{"formula": "Sc4Ir2Si", "sg": "No. 166", "case": "(0001) slab, d_slab = 14.6 Å", "xc": "PBEsol", "surface energy per unit area [J m-2]": 1.1}
{"formula": "CaZrAs2O8", "sg": "No. 12", "xc": "r2SCAN", "remark": "doubtful", "orientationally averaged effective hole mass (harmonic average) [m0]": 2.424}
{"formula": "NaBa2Ta3O9", "sg": "P-3m1", "case": "neutral Ta interstitial, 30-atom cell", "xc": "r2SCAN", "maximum host-atom displacement [Å]": 1.029}
{"formula": "La3Co2Ge4", "sg": "No. 12", "case": "(010) slab, d_slab = 8.3 Å", "xc": "PBEsol", "mean nearest-neighbour distance [Å]": 2.492, "z_max − z_min of the slab's atomic positions [Å]": 6.539, "minimum atomic pair distance r_min [Å]": 2.281}
{"formula": "TaCuAl6", "sg": "No. 123", "case": "neutral Cu vacancy (V_{Cu}), 32-atom supercell", "xc": "r2SCAN-L", "DOS near E_F (about ±0.4 eV) [states/eV per atom]": 0.505}
{"formula": "Ca2BiF", "sg": "No. 129", "case": "(001) slab, d_slab = 8.8 Å", "xc": "optB88-vdW", "surface energy per unit area [J m-2]": 0.6}
{"formula": "Ta3Pd7Au2", "sg": "No. 139", "case": "Nb incorporated on the Ta sublattice (Nb_{Ta}) (next to 12 Pd), site fraction 1/6", "xc": "r2SCAN", "cell parameter a [Å]": 3.940, "c [Å]": 24.12, "average distance from the dopant site to its 12 nearest neighbors [Å]": 2.795, "relative change in volume per atom [%]": 0.098}
{"formula": "trirutile Ta2VO6", "case": "Te incorporated on the Ta sublattice (Te_{Ta}), 25% Te-doped", "xc": "r2SCAN", "remark": "not the ground state", "cell parameter a [Å]": 4.746, "c [Å]": 9.449, "average distance from the dopant site to its 6 nearest neighbors [Å]": 2.171, "relative change in volume per atom [%]": 2.597}